Calculated properties

- Rb2BaCr2O8 (space group R-3m): r2SCAN meta-GGA mean Bader charge (Rb) 0.89 e, mean Bader charge (Ba) 1.69 e, mean Bader charge (Cr) 2.17 e, mean Bader charge (O) -0.98 e
- La6Sc2Mg (space group C2/m): r2SCAN meta-GGA mean Bader basin volume (La) 35.6 Å³, mean Bader basin volume (Sc) 26.3 Å³, mean Bader basin volume (Mg) 28.8 Å³
- GdYCu2O2Te2 (space group P4mm): r2SCAN meta-GGA field gradient Vzz (Gd) 15.4 ×10²¹ V/m², field gradient's asymmetry (Gd) 0.00, quadrupole coupling size (Gd) 474 MHz, highest NQR line (Gd) 237 MHz, field gradient Vzz (Y) 9.24 ×10²¹ V/m², field gradient's asymmetry (Y) 0.00
- InSn4Te5 (space group Immm): r2SCAN+rVV10 wavelength (dip in reflectance) 490 nm, reflectance (dip in reflectance) 64 %
- YbCu2Mo3O12 (space group P21/m): r2SCAN+U nearest neighbours (Mo–O) 1.74 Å, nearest neighbours (Cu–O) 1.95 Å, nearest neighbours (Yb–O) 2.22 Å
- BaMgHF3 (space group Cmcm): r2SCAN meta-GGA formation energy -3.1 eV/atom
- Rb3TlI4 (space group I4/mmm): r2SCAN+SOC valence spin splitting 0.00 meV, valence spin splitting coefficient α 0.00 eV Å, conduction spin splitting 0.00 meV, conduction spin splitting coefficient α 0.00 eV Å
- La3Te2S (space group C2/m): r2SCAN+rVV10 electrons per atom (filled shells, La 5d) 2.2, electrons per atom (filled shells, La 4f) 0.2, band centre from the Fermi level (filled shells, La 4f) -2.21 eV, electrons per atom (filled shells, Te 5s) 1.6, band centre from the Fermi level (filled shells, Te 5s) -12.09 eV, electrons per atom (filled shells, Te 5p) 4.4